Simulation summary

WMo₇Ir₅Pt₃ [#6] | GGA-PBE | density of states N(E) averaged over approximately E_F ± 0.4 eV 0.593 states/eV per atom
Hf3Mo2WC3N3 [P31m], +1% biaxial strain in the (0001) plane | GGA-PBEsol | density of states N(E) averaged over approximately E_F ± 0.4 eV 0.370 states/eV per atom | strain energy 4.555 meV/atom | mean in-plane stress (negative in compression) 6.759 GPa
cubic Mn₃Ga [#225], spins ferromagnetic | LDA | density of states N(E) averaged over approximately E_F ± 0.4 eV 1.684 states/eV per atom | maximum atom-resolved spin moment 0.000 μ_B [lab value: Mn3Ga (D0_22, I4/mmm): ordered moment = 3.29 μB (for Mn, 2b site, total magnitude, tilted 21 deg from c-axis, neutron diffraction)]
NbW3S8 [P-6m2], -1% biaxial strain in the (0001) plane | GFN1-xTB (tight binding) | density of states N(E) averaged over approximately E_F ± 0.4 eV 0.259 states/eV per atom | strain energy 2.188 meV/atom | mean in-plane stress (negative in compression) -2.215 GPa
HfTi₃Si₄ [#11] | LDA | density of states N(E) averaged over approximately E_F ± 0.4 eV 0.398 states/eV per atom
W₃N₈ [#65], +0.5% biaxial strain in the (100) plane | GGA-PBE | density of states N(E) averaged over approximately E_F ± 0.4 eV 0.789 states/eV per atom | strain energy 0.860 meV/atom | mean in-plane stress (negative in compression) 2.337 GPa
TaNbN₂ [#38], Amm2 order with 58% unlike pairs | r²SCAN | density of states N(E) averaged over approximately E_F ± 0.4 eV 0.070 states/eV per atom
WZrS₂Te₂ [#6], on the lattice of WMoS2Te2 | LDA | density of states N(E) averaged over approximately E_F ± 0.4 eV 0.338 states/eV per atom
Ge₂BiGaTe₅ [#156], P3m1 order with 40% unlike pairs | optB86b-vdW | density of states N(E) averaged over approximately E_F ± 0.4 eV 0.342 states/eV per atom
spinel CuCrTiS₄ [#74], -0.5% biaxial strain in the (100) plane | GGA-PBEsol | density of states N(E) averaged over approximately E_F ± 0.4 eV 0.325 states/eV per atom | spin polarization around the Fermi energy 29.93 % | maximum atom-resolved spin moment 2.648 μ_B | strain energy 0.553 meV/atom | mean in-plane stress (negative in compression) -0.861 GPa
Pt3PdSi2 [Amm2], +2% biaxial strain in the (010) plane | GGA-PBEsol | density of states N(E) averaged over approximately E_F ± 0.4 eV 0.190 states/eV per atom | strain energy 5.487 meV/atom | mean in-plane stress (negative in compression) 2.725 GPa
Co₃NiSi₈ [#12], -1.5% biaxial strain in the (100) plane | r²SCAN | density of states N(E) averaged over approximately E_F ± 0.4 eV 0.244 states/eV per atom | strain energy 6.965 meV/atom | mean in-plane stress (negative in compression) -5.763 GPa
Si₃Ge₈C [#6] | PBE+D3(BJ) | density of states N(E) averaged over approximately E_F ± 0.4 eV 0.094 states/eV per atom
PtNi₃Ge₄ [#26], +1.5% uniaxial strain along [100] | LDA | density of states N(E) averaged over approximately E_F ± 0.4 eV 0.296 states/eV per atom | σ (uniaxial, tension positive) 1.625 GPa
indium antimonide-IV [#63], +1.6% uniaxial strain along [001] | LAK | density of states N(E) averaged over approximately E_F ± 0.4 eV 0.312 states/eV per atom
HfW₂VSi₄ [#6] | LDA | density of states N(E) averaged over approximately E_F ± 0.4 eV 0.640 states/eV per atom | spin polarization around the Fermi energy 3.29 % | maximum atom-resolved spin moment 0.456 μ_B